Re2Ti2S3Te5 (P3m1) | HSE06 | near-Fermi-level density of states (DOS, window half-width ≈ 0.4 eV): 0.406 states/eV per atom
Ti$_3$AsO$_2$ (P$\bar{3}$m1, trigonal) | r²SCAN | density: 5.813 g cm⁻³ | average distance from each atom to its closest neighbor: 2.224 Å | unit-cell parameter a: 3.199 Å | lattice constant c: 8.073 Å | avg. NN distance at the As site (6 neighbors): 2.594 Å